| Formula | Symmetry | Theory | D(E) averaged from about 0.2 eV below to about 0.2 eV above E$_F$ [states/eV per atom] | DOS spin polarization near E$_F$ [%] | Largest atomic spin magnetic moment [Bohr magnetons] |
|---|---|---|---|---|---|
| Mn3InN | Pm-3m | revPBE | 0.797 | -29.20 | 1.089 |